Calculated properties

Task: estimate the PBE result for H substituting for N in HfNbCN (space group P3m1) (1 in 9).
Answer: density of states N(E) averaged over approximately EF ± 0.4 eV 0.257 states/eV per atom

Task: estimate the PBEsol result for the (100) facet of orthorhombic VMoCo2Si2 (space group No. 31) (film thickness 3.5 Å).
Answer: density of states N(E) averaged over approximately EF ± 0.2 eV 1.213 states/eV per atom